DFT results

formula & space group & case & theory & remark & mean radial displacement of the defect's first coordination shell (positive outward) [Å] & maximum host-atom displacement Δr_max [Å] \\
\hline
CuHgZr₄ & P4/mmm, no. 123 & neutral Cu-on-Hg antisite defect, 24-atom cell & DFT (PBE) & - & -0.045 & 0.070 \\
4H-BaMn₂O₆Sr & - & neutral Ba vacancy defect, 40-atom cell & DFT (PBEsol) & not the ground state & 0.008 & 0.124 \\